Relaxed structures from a DFT study of a Si dangling bond (backed by two Si and one O) near the interface of SiO2 on Si(001)

They can include metastable forms and reference structures, such as a clean host or a free molecule. Learned potentials proposed many of the starting structures, and made any amorphous part.

A reaction's end (H9NO86Si166), relaxed in r2SCAN:
262
Lattice="12.1738 0 0 0 12.1738 0 -0.3008 0.1299 29.8115" pbc="T T T"
O 0.961 8.326 -0.002
O 5.965 6.068 0.101
Si 9.348 11.244 0.126
O 3.8 1.387 0.209
Si 2.454 8.951 0.41
Si 2.251 0.922 0.542
O 10.409 10.085 0.484
Si 4.475 5.553 0.638
Si 11.722 7.675 0.632
Si 7.104 10.562 0.638
Si 5.277 1.923 0.702
Si 11.899 3.905 0.733
Si 7.452 6.615 0.675
Si 9.552 3.282 0.897
O 9.871 0.303 1.017
Si 2.313 10.981 1.685
Si 3.51 7.339 1.827
Si 6.103 0.08 1.927
Si 7.195 8.584 1.938
Si 10.902 9.426 1.928
Si 1.106 2.431 1.952
Si 8.405 4.963 2.037
Si 12.094 5.865 1.981
Si 4.809 3.736 2.072
Si 9.652 1.393 2.223
Si 4.164 11.558 3.149
Si 5.317 8.005 3.245
Si 0.506 10.413 3.169
Si 2.908 3.137 3.318
Si 1.756 6.637 3.261
Si 9.033 9.087 3.335
Si 7.795 0.685 3.437
Si 6.633 4.28 3.412
Si 10.241 5.551 3.388
Si 11.573 1.779 3.453
Si 1.116 8.544 4.546
Si 3.535 1.216 4.565
Si 5.984 6.174 4.645
Si 4.743 9.801 4.632
Si 10.867 3.675 4.696
Si 2.353 4.913 4.725
Si 8.434 10.957 4.672
Si 12.115 12.106 4.727
Si 7.194 2.478 4.791
Si 9.644 7.337 4.763
Si 1.769 0.605 6.022
Si 5.322 1.828 6.022
Si 4.192 5.523 6.041
Si 11.513 7.966 6.024
Si 2.921 9.152 5.975
Si 6.587 10.362 6.013
Si 9.055 3.066 6.081
Si 0.51 4.301 6.051
Si 7.793 6.728 6.062
Si 10.251 11.551 6.052
Si 9.658 1.223 7.404
Si 1.13 2.449 7.373
Si 4.765 3.669 7.382
Si 8.418 4.895 7.417
Si 12.09 6.129 7.396
Si 3.557 7.348 7.379
Si 7.198 8.552 7.411
Si 10.869 9.75 7.424
Si 2.346 10.96 7.384
Si 5.977 12.188 7.381
Si 7.812 0.629 8.74
Si 2.946 3.073 8.741
Si 1.744 6.722 8.749
Si 4.163 11.565 8.748
Si 11.483 1.849 8.751
Si 6.589 4.26 8.759
Si 10.259 5.513 8.754
Si 5.381 7.928 8.766
Si 9.032 9.137 8.778
Si 0.521 10.387 8.764
Si -0.087 0.044 10.126
Si 3.553 1.24 10.09
Si 7.222 2.45 10.12
Si 10.885 3.684 10.114
Si 2.363 4.896 10.113
Si 5.974 6.08 10.13
Si 9.625 7.295 10.14
Si 1.114 8.541 10.099
Si 4.777 9.755 10.112
Si 8.424 10.989 10.109
Si 2.947 9.125 11.442
Si 1.741 0.655 11.481
Si 5.377 1.837 11.451
Si 9.051 3.088 11.477
Si 0.559 4.274 11.473
Si 4.16 5.486 11.524
Si 7.799 6.661 11.507
Si 11.467 7.918 11.462
Si 6.594 10.385 11.465
Si 10.247 11.615 11.47
Si 9.671 1.286 12.839
Si -0.045 6.096 12.816
Si 7.167 8.529 12.782
Si 10.816 9.75 12.781
Si 2.331 10.951 12.76
Si 5.984 12.216 12.831
Si 1.18 2.481 12.886
Si 4.798 3.631 12.858
Si 8.434 4.853 12.926
Si 3.525 7.337 12.863
Si 8.961 9.161 14.117
Si 0.508 10.307 14.076
Si 4.128 11.546 14.139
Si 7.814 0.718 14.17
Si 11.506 1.891 14.211
Si 10.347 5.498 14.195
Si 5.365 7.965 14.183
Si 3.037 3.01 14.296
Si 6.57 4.21 14.293
Si 1.726 6.693 14.258
Si 9.7 7.382 15.444
Si 8.35 11.018 15.429
Si -0.094 12.129 15.391
Si 5.976 6.149 15.511
Si 3.579 1.099 15.64
Si 10.921 3.694 15.635
Si 2.492 4.891 15.617
Si 1.039 8.544 15.561
Si 4.754 9.774 15.563
Si 7.157 2.374 15.754
H 9.754 0.97 16.592
Si 7.945 6.552 16.685
Si 10.212 11.633 16.678
Si 1.749 0.104 16.801
Si 11.211 8.526 16.85
Si 2.806 9.364 16.832
Si 6.434 10.911 16.773
Si 8.906 3.511 16.895
Si 0.661 4.339 16.937
Si 5.537 1.035 17
Si 4.294 5.58 17.034
O 10.7 10.03 17.125
O 8.299 5.026 17.17
O 2.3 10.832 17.353
O 0.37 5.802 17.599
H 4.77 4.364 17.762
O 7.833 7.584 17.954
O 1.18 0.771 18.197
O 1.02 3.373 18.218
O 3.052 8.443 18.184
O 6.913 10.153 18.176
O 11.312 7.902 18.372
O 9.279 3.085 18.454
N 10.247 11.987 18.564
Si 4.131 7.32 18.665
H 9.873 0.739 18.765
Si 11.682 6.402 18.823
Si 7.026 8.67 18.825
H 11.212 11.968 18.895
Si 1.55 2.095 19.044
O 10.351 5.512 19.003
O 5.524 8.1 18.993
H 9.74 11.299 19.118
Si 4.592 1.334 19.192
O 3.161 2.151 19.233
Si 9.67 4.18 19.6
O 4.332 12.013 19.818
O 3.697 6.741 20.147
O 5.59 2.147 20.189
O 0.393 6.391 20.16
O 7.846 8.845 20.214
O 8.38 4.638 20.431
O 0.747 1.969 20.454
O 10.76 3.466 20.531
H 2.116 11.025 20.575
O 6.054 5.738 20.791
O 7.965 1.466 21.083
H 2.387 7.997 21.106
Si 3.444 11.4 21.054
O 10.555 0.929 21.197
Si 11.528 2.249 21.225
O 8.744 11.165 21.151
Si 4.692 6.376 21.393
Si 6.513 2.045 21.509
Si 7.25 4.937 21.521
Si 8.104 9.717 21.551
Si 9.076 0.475 21.71
Si 0.511 6.977 21.655
O 4.167 10.105 21.7
O 1.694 8.07 21.772
O 11.29 7.686 22.048
O 6.705 3.53 22.118
O 3.316 0.369 22.199
O 5.068 7.718 22.204
O 3.991 5.261 22.324
O 6.692 9.872 22.303
O 5.832 1.087 22.634
O 0.745 5.706 22.633
O 9.159 9.051 22.554
Si 5.215 9.278 22.595
O 11.789 2.687 22.756
O 7.761 5.852 22.758
Si 4.305 1.15 23.206
O 3.87 2.7 23.164
O 9.942 4.572 23.207
Si 10.37 8.248 23.236
O 8.977 0.569 23.315
Si 3.853 4.248 23.579
Si 10.989 3.541 23.88
Si 8.93 5.657 23.862
O 9.726 7.038 24.108
Si 1.056 5.343 24.17
O 11.271 9.159 24.232
O 4.976 9.442 24.196
O 2.427 4.521 24.274
O 11.271 0.248 24.465
Si 9.831 0.958 24.629
O 4.221 0.462 24.676
O 5.02 4.519 24.676
O 10.095 2.543 24.779
O -0.116 4.377 24.753
O 1.138 6.704 25.018
O 1.676 11.999 24.962
O 4.787 7.06 25.129
O 8.355 5.115 25.261
Si 5.42 8.512 25.453
O 7.048 8.494 25.603
Si 0.201 12.167 25.609
Si 11.161 9.387 25.844
Si 3.067 12.284 25.759
O 9.053 0.466 25.927
Si 4.923 5.625 25.857
O 9.568 9.433 26.098
O -0.266 10.763 26.305
Si 1.106 7.392 26.479
O 2.246 8.539 26.508
O 0.294 1.33 26.563
O 11.848 8.145 26.641
Si 8.053 9.268 26.623
O 2.89 1.405 26.725
Si 7.725 5.077 26.744
O 3.3 11.016 26.727
O 3.649 5.258 26.758
O 6.255 5.745 26.751
O 7.435 10.756 26.809
O 4.806 8.982 26.88
O 7.439 3.553 27.185
Si 8.253 12.096 27.2
Si 3.313 9.491 27.261
Si 1.539 1.935 27.459
O 1.729 3.556 27.614
O 1.363 6.214 27.581
O 7.241 1.035 27.768
Si 2.455 5.013 27.81
O 8.713 5.881 27.75
O 8.152 8.475 28.025
Si 7.265 2.519 28.409
O 9.3 11.72 28.37
Si 8.724 7.153 28.792
O 3.012 9.393 28.849
O 1.257 1.21 28.881
H -0.177 4.272 29.134
O 5.872 2.621 29.244
H 6.025 10.477 29.2
O 8.546 2.794 29.347
O 3.144 5.163 29.27
O 10.256 7.423 29.317

A reaction's end (H9NO86Si166), relaxed in r2SCAN:
262
Lattice="12.1738 0 0 0 12.1738 0 -0.3008 0.1299 29.8115" pbc="T T T"
O 0.964 8.324 0.004
O 5.969 6.069 0.104
Si 9.353 11.242 0.125
O 3.807 1.384 0.215
Si 2.458 8.947 0.412
Si 2.257 0.92 0.545
O 10.413 10.081 0.487
Si 4.48 5.552 0.641
Si 11.726 7.674 0.636
Si 7.109 10.561 0.636
Si 5.284 1.919 0.702
Si 11.904 3.902 0.732
Si 7.455 6.617 0.678
Si 9.557 3.28 0.896
O 9.876 0.299 1.021
Si 2.317 10.978 1.686
Si 3.514 7.337 1.829
Si 6.108 0.076 1.927
Si 7.197 8.585 1.94
Si 10.905 9.424 1.931
Si 1.11 2.429 1.953
Si 8.409 4.962 2.035
Si 12.099 5.862 1.982
Si 4.815 3.734 2.072
Si 9.656 1.391 2.224
Si 4.168 11.556 3.15
Si 5.319 8.005 3.247
Si 0.51 10.412 3.169
Si 2.913 3.136 3.318
Si 1.76 6.635 3.261
Si 9.035 9.087 3.335
Si 7.799 0.684 3.436
Si 6.638 4.28 3.41
Si 10.244 5.549 3.386
Si 11.577 1.777 3.453
Si 1.119 8.543 4.545
Si 3.538 1.215 4.565
Si 5.986 6.173 4.644
Si 4.745 9.8 4.633
Si 10.87 3.673 4.694
Si 2.357 4.912 4.724
Si 8.435 10.956 4.671
Si 12.118 12.104 4.726
Si 7.197 2.477 4.789
Si 9.647 7.335 4.761
Si 1.772 0.602 6.021
Si 5.324 1.828 6.022
Si 0.513 4.299 6.047
Si 4.195 5.522 6.039
Si 11.515 7.964 6.021
Si 2.923 9.15 5.975
Si 6.589 10.362 6.013
Si 10.253 11.549 6.05
Si 9.057 3.065 6.078
Si 7.796 6.727 6.058
Si 9.659 1.222 7.399
Si 1.133 2.447 7.369
Si 4.768 3.67 7.382
Si 8.42 4.894 7.412
Si 12.092 6.127 7.391
Si 3.56 7.346 7.378
Si 7.2 8.551 7.407
Si 10.87 9.747 7.42
Si 2.348 10.957 7.383
Si 5.977 12.188 7.379
Si 7.813 0.629 8.735
Si 11.483 1.849 8.744
Si 2.947 3.07 8.738
Si 10.26 5.512 8.747
Si 1.744 6.717 8.745
Si 4.164 11.564 8.748
Si 6.592 4.263 8.758
Si 5.386 7.927 8.763
Si 9.034 9.135 8.774
Si 0.52 10.384 8.759
Si -0.087 0.044 10.116
Si 3.551 1.238 10.09
Si 7.221 2.45 10.114
Si 10.884 3.684 10.106
Si 2.361 4.891 10.109
Si 5.98 6.083 10.133
Si 9.625 7.292 10.135
Si 1.111 8.535 10.093
Si 4.783 9.753 10.109
Si 8.425 10.988 10.102
Si 5.379 1.837 11.447
Si 2.948 9.119 11.427
Si 1.734 0.654 11.477
Si 9.05 3.092 11.468
Si 0.554 4.271 11.468
Si 4.16 5.482 11.516
Si 7.806 6.666 11.513
Si 11.465 7.909 11.459
Si 6.601 10.385 11.463
Si 10.248 11.615 11.458
Si 2.336 10.944 12.742
Si 9.668 1.287 12.824
Si -0.051 6.085 12.819
Si 3.521 7.333 12.847
Si 7.18 8.539 12.791
Si 10.82 9.751 12.765
Si 5.986 12.216 12.827
Si 1.168 2.479 12.885
Si 4.795 3.629 12.851
Si 8.433 4.849 12.926
Si 8.98 9.189 14.127
Si 0.516 10.29 14.056
Si 4.124 11.546 14.122
Si 7.817 0.737 14.164
Si 11.489 1.886 14.212
Si 10.343 5.481 14.203
Si 1.728 6.683 14.249
Si 5.359 7.964 14.161
Si 3.029 3.009 14.281
Si 6.563 4.213 14.289
Si 9.706 7.383 15.435
Si 8.359 11.061 15.447
Si -0.08 12.114 15.363
Si 5.96 6.156 15.497
Si 4.748 9.769 15.537
Si 3.563 1.098 15.615
Si 2.487 4.882 15.608
Si 1.046 8.531 15.554
Si 10.905 3.675 15.664
Si 7.134 2.376 15.757
Si 7.929 6.583 16.657
Si 10.309 11.438 16.67
Si 1.755 0.097 16.793
Si 2.813 9.354 16.823
Si 6.409 10.911 16.755
Si 8.867 3.531 16.918
Si 0.666 4.314 16.939
Si 11.241 8.445 16.874
Si 5.499 1.034 16.983
Si 4.287 5.568 17.026
O 8.278 5.054 17.119
O 10.716 9.942 17.206
O 2.311 10.825 17.333
O 0.366 5.77 17.605
H 4.778 4.347 17.735
N 10.184 0.454 17.871
O 7.829 7.603 17.931
O 1.224 0.779 18.183
O 1.049 3.364 18.217
O 3.054 8.428 18.17
O 6.85 10.137 18.154
H 11.034 0.755 18.325
O 11.34 7.851 18.395
H 9.392 0.548 18.483
O 9.144 3.138 18.488
Si 4.121 7.298 18.663
Si 11.687 6.349 18.847
Si 7.008 8.666 18.819
H 7.551 0.75 18.881
O 10.336 5.491 19.007
O 5.518 8.064 18.987
H 7.559 12.188 18.987
Si 1.574 2.09 19.055
Si 4.607 1.334 19.205
O 3.183 2.16 19.263
Si 9.634 4.18 19.633
O 4.343 12.012 19.821
O 3.68 6.722 20.143
O 5.632 2.129 20.188
O 0.4 6.327 20.179
O 7.817 8.847 20.205
O 0.754 1.964 20.45
O 10.747 3.428 20.497
O 8.39 4.676 20.506
H 2.13 11.017 20.577
O 6.043 5.757 20.809
H 2.385 7.971 21.09
O 8.65 11.195 21.134
Si 3.455 11.397 21.058
O 10.565 0.891 21.176
O 8.012 1.557 21.172
Si 11.518 2.216 21.202
Si 4.666 6.369 21.402
Si 6.525 2.064 21.538
Si 8.099 9.723 21.536
Si 7.227 4.96 21.563
Si 9.084 0.466 21.701
Si 0.522 6.942 21.665
O 4.191 10.11 21.702
O 1.699 8.041 21.763
O 6.652 3.559 22.141
O 11.303 7.65 22.058
O 3.326 0.363 22.205
O 5.016 7.708 22.223
O 3.971 5.245 22.328
O 6.706 9.809 22.338
O 9.205 9.078 22.501
O 5.838 1.09 22.644
O 0.766 5.677 22.644
Si 5.213 9.264 22.61
O 11.767 2.684 22.729
O 7.728 5.866 22.809
Si 4.311 1.143 23.215
O 3.867 2.689 23.179
O 9.944 4.601 23.204
Si 10.38 8.258 23.221
O 9.007 0.499 23.314
Si 3.851 4.237 23.59
Si 10.974 3.537 23.856
Si 8.931 5.676 23.875
O 9.708 7.07 24.105
Si 1.057 5.317 24.184
O 11.282 9.162 24.224
O 4.965 9.438 24.21
O 2.432 4.503 24.304
O 11.296 0.261 24.467
Si 9.842 0.943 24.615
O 4.234 0.453 24.685
O 10.068 2.537 24.741
O -0.121 4.348 24.748
O 5.024 4.515 24.679
O 1.131 6.683 25.027
O 1.691 11.995 24.973
O 4.793 7.055 25.136
O 8.389 5.122 25.283
Si 5.423 8.507 25.46
O 7.051 8.492 25.605
Si 0.215 12.167 25.614
Si 11.17 9.386 25.835
Si 3.081 12.278 25.769
O 9.077 0.462 25.93
Si 4.932 5.621 25.861
O 9.577 9.431 26.093
O -0.259 10.761 26.304
Si 1.109 7.385 26.48
O 2.253 8.53 26.506
O 0.307 1.328 26.57
O 11.855 8.145 26.638
Si 8.063 9.266 26.618
O 2.904 1.399 26.737
O 3.31 11.009 26.738
Si 7.737 5.074 26.753
O 3.662 5.255 26.77
O 6.267 5.742 26.752
O 7.447 10.755 26.807
O 4.813 8.972 26.891
O 7.447 3.549 27.187
Si 8.268 12.093 27.195
Si 3.318 9.482 27.264
Si 1.551 1.933 27.463
O 1.74 3.553 27.619
O 1.371 6.212 27.589
O 7.253 1.029 27.764
Si 2.464 5.012 27.815
O 8.716 5.872 27.773
O 8.162 8.473 28.021
Si 7.273 2.512 28.407
O 9.309 11.717 28.372
Si 8.729 7.155 28.797
O 1.263 1.21 28.887
O 3.013 9.384 28.852
H -0.17 4.269 29.134
O 5.88 2.613 29.245
H 6.028 10.474 29.2
O 8.552 2.787 29.349
O 3.147 5.161 29.278
O 10.261 7.423 29.323

A reaction's end (H9NO86Si166), relaxed in r2SCAN:
262
Lattice="12.1738 0 0 0 12.1738 0 -0.3008 0.1299 29.8115" pbc="T T T"
O 0.973 8.322 0
O 5.98 6.071 0.096
Si 9.366 11.24 0.121
O 3.817 1.389 0.203
Si 2.468 8.94 0.41
Si 2.269 0.923 0.547
O 10.428 10.082 0.481
Si 4.493 5.554 0.637
Si 11.733 7.671 0.629
Si 7.122 10.561 0.631
Si 5.298 1.924 0.685
Si 11.919 3.903 0.728
Si 7.469 6.616 0.667
Si 9.57 3.282 0.887
O 9.89 0.301 1.011
Si 2.333 10.978 1.678
Si 3.527 7.336 1.828
Si 6.122 0.082 1.915
Si 7.213 8.584 1.931
Si 10.918 9.423 1.925
Si 1.127 2.434 1.952
Si 8.425 4.964 2.028
Si 12.112 5.862 1.977
Si 4.832 3.735 2.063
Si 9.671 1.394 2.214
Si 4.185 11.559 3.14
Si 5.336 8.006 3.24
Si 0.525 10.413 3.16
Si 2.932 3.14 3.313
Si 1.773 6.636 3.257
Si 9.049 9.089 3.329
Si 7.813 0.687 3.426
Si 11.59 1.781 3.447
Si 6.654 4.282 3.402
Si 10.258 5.552 3.381
Si 1.136 8.547 4.539
Si 3.556 1.218 4.556
Si 6.004 6.176 4.637
Si 4.764 9.804 4.623
Si 10.886 3.677 4.689
Si 2.376 4.916 4.72
Si 8.451 10.96 4.662
Si -0.039 12.106 4.717
Si 7.215 2.48 4.781
Si 9.663 7.339 4.755
Si 1.79 0.606 6.01
Si 5.343 1.832 6.014
Si 0.532 4.303 6.041
Si 4.214 5.527 6.034
Si 11.533 7.969 6.013
Si 2.942 9.155 5.966
Si 6.606 10.367 6.005
Si 10.27 11.554 6.04
Si 9.074 3.07 6.072
Si 7.812 6.732 6.052
Si 9.679 1.227 7.391
Si 1.154 2.451 7.36
Si 4.787 3.674 7.374
Si 8.439 4.9 7.405
Si -0.061 6.134 7.383
Si 3.581 7.354 7.371
Si 7.218 8.557 7.401
Si 10.889 9.754 7.411
Si 2.37 10.964 7.373
Si 5.997 12.193 7.372
Si 7.832 0.637 8.727
Si 11.505 1.855 8.734
Si 2.967 3.074 8.73
Si 10.281 5.519 8.737
Si 1.766 6.725 8.737
Si 0.542 10.392 8.748
Si 4.184 11.57 8.74
Si 6.611 4.268 8.751
Si 5.403 7.936 8.759
Si 9.053 9.143 8.765
Si -0.061 0.052 10.106
Si 3.575 1.244 10.084
Si 7.241 2.456 10.108
Si 10.908 3.691 10.094
Si 2.382 4.896 10.098
Si 5.998 6.089 10.124
Si 9.649 7.301 10.123
Si 1.138 8.548 10.082
Si 4.802 9.763 10.107
Si 8.445 10.996 10.094
Si 5.402 1.842 11.444
Si 11.492 7.922 11.443
Si 2.967 9.135 11.431
Si 10.273 11.627 11.442
Si 1.759 0.66 11.472
Si 9.074 3.1 11.455
Si 0.578 4.276 11.458
Si 4.179 5.484 11.506
Si 7.829 6.675 11.498
Si 6.621 10.399 11.458
Si 10.85 9.766 12.748
Si 9.694 1.296 12.81
Si 4.807 3.632 12.848
Si -0.022 6.1 12.798
Si 3.541 7.335 12.835
Si 7.202 8.546 12.775
Si 2.366 10.963 12.754
Si 6.006 12.224 12.832
Si 1.204 2.489 12.877
Si 8.457 4.86 12.909
Si 5.383 7.961 14.141
Si 9.01 9.199 14.101
Si 0.531 10.312 14.056
Si 4.148 11.575 14.146
Si 7.848 0.753 14.156
Si 11.514 1.904 14.19
Si 10.369 5.509 14.177
Si 1.75 6.686 14.24
Si 3.056 2.993 14.291
Si 6.589 4.217 14.268
Si 9.732 7.404 15.421
Si 8.379 11.06 15.423
Si -0.041 12.151 15.368
Si 5.987 6.156 15.477
Si 1.068 8.539 15.54
Si 4.767 9.756 15.517
Si 10.955 3.711 15.628
Si 2.512 4.883 15.599
Si 3.654 1.128 15.669
Si 7.167 2.4 15.746
Si 7.951 6.602 16.636
Si 10.346 11.421 16.642
Si 6.417 10.89 16.733
Si 1.815 0.114 16.786
Si 2.838 9.35 16.81
Si 8.921 3.578 16.866
Si 0.699 4.319 16.943
Si 11.273 8.451 16.866
Si 4.315 5.572 17.004
Si 5.651 1.021 17.086
O 8.333 5.087 17.128
O 10.77 9.954 17.227
O 2.345 10.824 17.312
O 0.388 5.762 17.633
H 4.805 4.35 17.713
H 10.187 0.16 17.812
O 7.843 7.615 17.911
H 8.423 0.453 18.019
O 6.876 10.141 18.147
O 1.266 0.757 18.186
O 1.057 3.345 18.209
O 3.066 8.424 18.16
O 9.265 3.147 18.423
O 11.364 7.858 18.388
N 7.587 0.75 18.512
Si 4.134 7.289 18.647
Si 7.016 8.665 18.805
Si 11.729 6.372 18.872
H 7.842 1.6 18.996
O 5.527 8.068 18.975
Si 1.58 2.072 19.053
O 10.377 5.523 19.086
Si 4.614 1.343 19.235
H 7.414 12.205 19.207
O 3.187 2.159 19.285
Si 9.669 4.179 19.622
O 4.362 12.013 19.858
O 3.698 6.67 20.098
O 0.474 6.412 20.185
O 7.83 8.831 20.192
O 5.621 2.129 20.256
O 0.758 1.946 20.448
O 8.362 4.604 20.447
O 10.747 3.41 20.512
H 2.132 11.035 20.595
O 6.04 5.726 20.797
O 8.615 11.195 21.102
Si 3.468 11.391 21.078
O 10.558 0.868 21.169
O 8.005 1.554 21.214
Si 11.52 2.189 21.196
H 2.156 8.465 21.268
Si 4.651 6.342 21.376
Si 7.239 4.949 21.537
Si 8.093 9.712 21.522
Si 6.521 2.073 21.6
Si 9.083 0.446 21.701
Si 0.554 6.943 21.703
O 4.158 10.06 21.688
O 11.332 7.694 22.028
O 1.822 7.908 21.974
O 6.675 3.569 22.184
O 5.028 7.674 22.202
O 3.351 0.326 22.252
O 3.963 5.216 22.31
O 6.691 9.795 22.308
O 9.212 9.095 22.492
Si 5.205 9.227 22.59
O 5.855 1.093 22.709
O 11.768 2.653 22.726
O 0.709 5.656 22.663
O 7.778 5.883 22.747
O 3.857 2.672 23.191
O 9.959 4.59 23.191
Si 10.397 8.273 23.2
O 9.018 0.435 23.313
Si 4.319 1.132 23.257
Si 3.842 4.227 23.583
Si 10.972 3.512 23.846
Si 8.952 5.679 23.844
O 9.739 7.069 24.072
Si 1.037 5.292 24.197
O 11.29 9.173 24.217
O 4.966 9.419 24.189
O 2.422 4.495 24.295
O 11.311 0.261 24.466
Si 9.844 0.918 24.607
O 4.245 0.451 24.728
O 10.039 2.517 24.71
O 5.014 4.506 24.673
O -0.128 4.306 24.759
O 1.111 6.657 25.04
O 1.698 11.994 24.989
O 4.798 7.045 25.126
O 8.381 5.142 25.248
Si 5.425 8.498 25.446
O 7.052 8.49 25.595
Si 0.219 12.168 25.622
Si 11.17 9.389 25.83
Si 3.081 12.275 25.798
O 9.087 0.444 25.927
Si 4.929 5.612 25.853
O 9.575 9.429 26.076
O -0.262 10.762 26.307
Si 1.104 7.38 26.483
O 2.251 8.523 26.498
O 0.306 1.33 26.577
O 11.852 8.146 26.633
Si 8.063 9.264 26.609
Si 7.745 5.075 26.728
O 6.267 5.726 26.742
O 2.903 1.398 26.76
O 3.656 5.259 26.763
O 7.446 10.751 26.804
O 3.304 11.003 26.762
O 4.812 8.967 26.874
O 7.473 3.547 27.164
Si 8.273 12.087 27.193
Si 3.319 9.468 27.261
Si 1.547 1.938 27.474
O 1.738 3.558 27.621
O 1.371 6.217 27.6
O 8.725 5.877 27.744
O 7.265 1.032 27.756
Si 2.465 5.015 27.817
O 8.17 8.472 28.012
Si 7.288 2.518 28.391
O 9.316 11.71 28.366
Si 8.738 7.151 28.782
O 3.027 9.356 28.849
O 1.257 1.218 28.897
H -0.156 4.273 29.131
O 5.893 2.621 29.227
H 6.044 10.474 29.193
O 8.563 2.796 29.338
O 3.158 5.162 29.276
O 10.269 7.419 29.314
